Crystal	Symmetry	Functional	Energy of mixing from TaPtAl and VPtAl in the F-43m structure [meV/atom]
TaVPt2Al2	P-4m2	HISS	21.30